Computed values

formula	space group	case	method	remark	result
Ta4RhFe3	P4/mmm	shear strain of +0.75% between the [100] and [001] directions	PBEsol	-	electronic density of states near the Fermi level (within about 0.2 eV) 0.902 states/eV per atom; spin polarization near E_F 37.87 %; maximum atom-resolved spin moment 1.340 μB; energy difference ΔE with respect to the unstrained lattice 0.159 meV atom⁻¹; shear stress component 0.474 GPa
In4BiS3	I4/mmm	at 6 GPa	BEEF-vdW	-	electronic density of states near the Fermi level (within about 0.2 eV) 0.348 states/eV per atom
half-Heusler ErNiSb	-	under biaxial strain of -1% in the (110) plane	r²SCAN	-	electronic density of states near the Fermi level (within about 0.2 eV) 1.946 states/eV per atom; Fermi-surface average of v_F 0.160 10⁵ m/s; spin polarization near E_F -99.20 %; maximum atom-resolved spin moment 2.948 μB; energy difference ΔE with respect to the unstrained lattice 2.539 meV atom⁻¹; mean in-plane stress (negative in compression) -2.092 GPa
H-phase Ti2AlC	-	-	r²SCAN+rVV10	-	electronic density of states near the Fermi level (within about 0.2 eV) 0.323 states/eV per atom
SrAg4Zn	P-6m2	-	PBEsol	doubtful	electronic density of states near the Fermi level (within about 0.2 eV) 0.459 states/eV per atom
V6O	P-31m	-	PBEsol	-	electronic density of states near the Fermi level (within about 0.2 eV) 1.407 states/eV per atom
Pt3AgCu4	Pmm2	uniaxial strain ∥ [010]: -2%	PBEsol	-	electronic density of states near the Fermi level (within about 0.2 eV) 0.495 states/eV per atom; energy difference ΔE with respect to the unstrained lattice 1.106 meV atom⁻¹; uniaxial stress σ (positive in tension) -1.350 GPa
CoCu6	R-3	-	PBEsol+SOC	-	electronic density of states near the Fermi level (within about 0.2 eV) 0.719 states/eV per atom; maximum atom-resolved spin moment 1.369 μB; largest orbital moment magnitude on any atom 0.107 μB
Pd3SeS3Te2	P3m1	-	vdW-DF3-opt2	-	electronic density of states near the Fermi level (within about 0.2 eV) 0.471 states/eV per atom
CaCuAsF	P4/nmm	uniaxial strain ∥ [100]: -0.5%	HSE06	-	electronic density of states near the Fermi level (within about 0.2 eV) 0.177 states/eV per atom; energy difference ΔE with respect to the unstrained lattice 0.113 meV atom⁻¹; uniaxial stress σ (positive in tension) -0.306 GPa
SrWF6	Fm-3m	-	r²SCAN	-	electronic density of states near the Fermi level (within about 0.2 eV) 1.945 states/eV per atom; VRH shear modulus G 17.49 GPa; E_VRH 47.28 GPa; elastic tensor component C11 141.4 GPa; elastic tensor component C12 9.07 GPa; elastic tensor component C44 3.86 GPa
Fe3CoNi4	P4/mmm	on the lattice of Fe3CoPt4	N12	-	electronic density of states near the Fermi level (within about 0.2 eV) 1.071 states/eV per atom; spin polarization near E_F -68.48 %; maximum atom-resolved spin moment 2.771 μB